Simulation summary

We ran DD-PBE0 on HSE06 geometries on an Al–S defect pair (AlHf–SO) in monoclinic hafnia (charge 0, spin 1/2, on the O site with 3 Hf at a mean 2.08 Å, about C1 symmetry, nucleus: O with 1 Al at 2.09 Å, 2 Hf at 2.10 to 2.11 Å and 1 S at 2.28 Å, 2.28 Å from the atom with the most spin) (remark: this charge is never the stable one) and found that its ¹⁷O isotropic hyperfine coupling constant is -72.8 MHz, its ¹⁷O anisotropic hfi parameter (A∥ − a)/2 is -56.1 MHz, its ¹⁷O quadrupole coupling constant is -4.45 MHz and its Voronoi spin population of the atom is 0.338 electrons.

When an Y–H defect pair (Y_{Al}–H_{i}) in α-aluminum oxide (R-3c, no. 167) (charge 0, spin 1/2, about C1 symmetry, nucleus: O with 4 Al at 1.85 to 1.98 Å and 1 H at 2.06 Å, 2.06 Å from the atom with the most spin) is calculated with r2SCAN on HSE06 geometries (remark: this charge is never the stable one; in a test radical the isotropic part was over 25% off the all-electron value), the ¹⁷O isotropic hyperfine coupling constant is -40.8 MHz and the ¹⁷O anisotropic hfi parameter (A∥ − a)/2 is -9.30 MHz.